Simulation summary

r2SCAN, Reuss's bound at 300 K predicts that Co2 Sb1 V1 (space group Fm-3m, #225) has a Reuss bulk modulus at 300 K by r2SCAN of 179.1 GPa.

r2SCAN meta-GGA predicts that B6 Be12 Si1 (space group Pmm2, #25) has a density of 2.22 g/cm³, an energy above competing phases of 45 meV/atom, a cohesive energy of 4.61 eV/atom and a states at Fermi level of 0.12 per eV per atom.

r2SCAN meta-GGA predicts that Ga1 Pt2 Sn1 (space group P63/mmc, #194) has a root-mean-square Fermi velocity of 8.81 10⁵ m/s, a plasma frequency along a of 6.41 eV, a plasma frequency along b of 6.41 eV and a plasma frequency along c of 4.46 eV.

r2SCAN meta-GGA gives a Cl2 Ga1 Hg2 S1(110) slab (space group C2/m, #12) a surface energy of 0.18 J/m2.

r2SCANh gives Cu2 Pb1 Se4 Si1 (space group P3121, #152) (remark: without LO-TO splitting) a top optical phonon of 425 cm-1.

r2SCAN+rVV10 predicts that a Cd1 In6 Sb4 Se4(110) slab (space group F-43m, #216) has a surface energy of 0.48 J/m2.

phonons at Γ and the response to a field (r2SCAN+rVV10) gives Hg4As3P5 (space group P1) a static permittivity, as AMSET was given it of 17.5 and a polar phonon's effective energy of 10 meV.

r2SCAN+U predicts that Al2 Mg1 Mn1 O6 (space group R3, #146) has a shear modulus of 139 GPa and a Young's modulus of 345 GPa.